Computed values

We ran PBE+D3 on As_{S} (site 7 of 7) in ordered SnS1.75Se0.25 (space group #6) (1-in-14 replacement) and found that its largest spin moment on one atom is 0.447 μB.

When Be1 Se5 Zn4 (space group #119) is calculated with GGA-PBE, the formation energy is -0.70 eV/atom.

When the Ge1 Pb1 S1 Se1(100) surface (space group #31) (d_slab = 10.2 Å) is calculated with GGA-PBEsol, the ionization potential is 4.46 eV.

When V_{S}⁰ (site 7 of 8) in Mo1 Nb1 S8 W2 (space group #156) (36-atom host supercell) is calculated with PBE+D3(BJ), the mean outward shift of the defect site's first shell of neighbours is -0.023 Å and the largest shift of a host atom is 0.030 Å.

When AlFeCoNi (space group I4/mmm) is calculated with GGA-PBEsol, the calculated band gap is 0.00 eV.

When the C40 tantalum digermanide(0001) surface (d_slab = 11.3 Å) is calculated with GGA-PBE, the mean distance to the nearest neighbour is 2.617 Å, the distance between the film's outermost nuclei is 9.521 Å and the shortest distance between two atoms is 2.568 Å.

When the B2 Co2 La1(100) surface (space group #139) (d_slab = 5.3 Å) is calculated with vdW-DF2, the work function is 3.62 eV.

We ran GGA-PBE on scandium orthotantalate (ScTaO4) (space group #36) (remark: doubtful) and found that its hole mass (harmonic mean over directions) is 1.471 m_e.

We ran GGA-PBEsol on the Ag1 Co1(11-20) surface (space group #187) (d_slab = 9.3 Å) and found that its mean distance to the nearest neighbour is 2.448 Å, its distance between the film's outermost nuclei is 8.496 Å and its shortest distance between two atoms is 2.213 Å.

We ran GGA-PBEsol on B_{i}⁰ in ordered Zr0.5Ti0.5N (space group #166) (28-atom host supercell) and found that its density of states within about 0.4 eV of the Fermi level is 0.365 states/eV per atom.

We ran HSE06@PBE on the tetragonal zirconium oxide sulfide(100) surface (space group #129) (d_slab = 3.6 Å) and found that its calculated smallest direct gap is 3.632 eV.

We ran GGA-PBE on a neutral Ag interstitial in CoAgSi4 (space group R-3m) (24-atom cell, from the pure elements) (remark: doubtful: it includes the strain energy of another functional's geometry) and found that its formation energy is 0.81 eV.

We ran MACE-MPA-0 (machine-learned potential) on the L21 NbRu2Al(110) surface (d_slab = 8.7 Å) and found that its surface energy is 2.35 J/m2.

When the L11 PtCu(10-10) surface (space group #166) (d_slab = 5.5 Å) is calculated with GGA-PBE, the density of states within about 0.2 eV of the Fermi level is 0.840 states/eV per atom.

When C_{i}⁰ in Al1 Cr4 Cu1 S8 (space group #216) (28-atom host supercell) is calculated with HSE, the calculated widest gap near the Fermi level is 1.182 eV, the calculated gap between filled and empty levels is 1.182 eV, the net spin moment of the cell is 22 μB and the largest spin moment on one atom is 3.123 μB.

We ran HSEsol on Nb_{Ti} in Ba4 O10 Pt1 Ti2 (space group #64) (1-in-4 replacement) (remark: doubtful) and found that its calculated widest gap near the Fermi level is 1.922 eV.

We ran GGA-PBEsol on Si_{P} (next to 4 Ga) in ordered Ga0.75Al0.25P (space group #115) (1-in-16 replacement) and found that its substitution energy is 1.74 eV.

We ran DFT-LDA on v_{V}⁰ in Al1 O6 Pb2 V1 (space group #38) (pure-element reservoirs, 40-atom supercell) and found that its formation energy is 11.13 eV.

We ran GGA-PBE on a (11-20)-oriented surface of sodium lutetium sulfide (NaLuS2) (space group #166) (d_slab = 7.7 Å) and found that its ionization potential is 4.80 eV.

We ran BLYP on Hf3 N6 Ti2 Zr1 (space group #2) and found that its density of states within about 0.4 eV of the Fermi level is 0.379 states/eV per atom.

When the ordered In0.5Ga0.5N(11-20) surface (space group #160) (d_slab = 8.5 Å) is calculated with vdW-DF-cx, the ionization potential is 5.18 eV.

When Ge_{Te}⁰ (site 1 of 5) in Ge2 Se1 Sn4 Te5 (space group #156) (36-atom host supercell) is calculated with GGA-PBE, the mean outward shift of the defect site's first shell of neighbours is -0.325 Å and the largest shift of a host atom is 0.335 Å.

We ran PBE+D3(BJ) on Cl substituting for S (site 2 of 3) in Ga4SeS3 (space group P3m1) (1 in 12) (remark: doubtful: the moment doesn't fit the electron count, so bands are partly filled on this k-mesh) and found that its net spin moment of the cell is 0.669 μB and its largest spin moment on one atom is 0.038 μB.

We ran GGA-PBEsol on N_{O} in rutile hafnium(IV) oxide (1-in-16 replacement) and found that its net spin moment of the cell is 1 μB and its largest spin moment on one atom is 0.537 μB.